Crystal	Symmetry	Case	Theory	Remark	Result
Dy6MgSc2HfS14	Pm	-	r2SCAN+rVV10	-	maximum plasma frequency 3.12 eV; plasma frequency anisotropy ω$_p$,max/ω$_p$,mid 4.8
YTaRu2Os2Sn2	P-4m2	-	DFT-r2SCAN	-	bulk elastic modulus 208 GPa
hexagonal Pa3 Rh1 Sn3 Tc2	#189	-	DFT-r2SCAN	-	average volume per atom 21.1 Å3/atom
hexagonal Ge1 Mg1 N4 Ti4	#194	(10$\bar{1}$3) slab	DFT-r2SCAN	-	specific surface energy 2.00 J/m2
monoclinic As1 Bi3 Te3	#11	-	r2SCAN+rVV10	-	bulk elastic modulus 29 GPa
orthorhombic Cd1 Ga4 N4 O1	#36	-	DFT-r2SCAN	-	ion-clamped dielectric constant (r²SCAN) 5.56
perovskite CaMoO$_3$	-	-	r2SCAN+U with independent particles and r2SCAN+U's gap	-	difference in optical absorption threshold between polarizations 0.13 eV; independent-particle electronic dielectric constant 6.12; abs. coeff. (589 nm) 20.31 per μm; maximum theoretical power conversion efficiency (PCE) of a solar absorber layer 30 nm thick 7.7 %
cubic Pa1 Si3	#221	(211) slab	DFT-PBEsol	-	specific surface energy 1.58 J/m2
NaAu	Fm-3m	-	DFT-HSE06	-	high-frequency dielectric constant 7.72; lowest zone-center optical phonon frequency 136 cm-1; maximum zone-center phonon frequency with LO-TO splitting 165 cm-1
WSi12As6	P-1	-	DFT-HSE06	-	computed VBM–CBM gap 0.00 eV
MnFe3O5	Cmcm	-	Boltzmann equation in r2SCAN+U	-	wave-like tunneling fraction of the lattice thermal conductivity at 300 K from the Boltzmann transport equation with r2SCAN+U 12.00 %; mean relative phonon linewidth at 300 K (BTE, r2SCAN+U) 3.30 %
orthorhombic Ir1 La1 O3	#63	-	DFT-r2SCAN	-	E$_{form}$ -2.21 eV/atom
BiScCl6	P-31c	-	DFT-r2SCAN	-	Young modulus 11 GPa
orthorhombic As8 Be1 Cd2 Zn1	#21	(130) slab	r2SCAN+rVV10	may be polar	specific surface energy 0.74 J/m2
hexagonal Au1 C1 Ta2	#194	-	DFT-PBEsol	-	computed VBM–CBM gap 0.00 eV
Na4Fe3NiAs4	P-42m	-	DFT-r2SCAN	-	bulk elastic modulus 48 GPa
orthorhombic Ge2 K3 Mg2 Na1 O8	#29	temperature: 300	Boltzmann equation in r2SCAN+rVV10	-	mean relative phonon linewidth at 300 K (BTE, r2SCAN) 8.10 %
orthorhombic Ba1 N5 P1 Si2	#19	-	r2SCAN+rVV10	-	bulk elastic modulus 185 GPa
tetragonal In2 Ir1 Zn1	#136	-	DFT-r2SCAN	-	average volume per atom 21.0 Å3/atom
cubic Bi1 Cs2 Rb1 Te3	#198	(110) slab	r2SCAN+rVV10	-	specific surface energy 0.24 J/m2
orthorhombic Al1 C4 N1 Si4	#26	-	r2SCAN with the gap of HSE06, with independent particles	-	maximum principal long-wavelength index of refraction 2.45; single-oscillator energy E$_0$ 8.4 eV
tetragonal B3 C1 Lu1	#127	-	DFT-r2SCAN	-	E$_{form}$ -0.33 eV/atom
cubic Mg4 Pd1 Rh1	#216	-	DFT-r2SCAN	-	net magnetic moment μ 0.00 Bohr magnetons per atom
monoclinic Fe1 Sb1 Te1	#14	-	DFT-r2SCAN	-	shear modulus of elasticity 63 GPa; Young modulus 147 GPa